First-principles data

With r2SCAN+rVV10, we obtain for the (101) surface of non-polar orthorhombic (Pbcn) ZrO2 (with water at a chemical potential of -1.5 eV from a free molecule's energy at 0 K, lowest termination found) (remark: this method missed its lab check; the Pbcn crystal isn't quite a minimum) a surface energy of 1.46 J/m².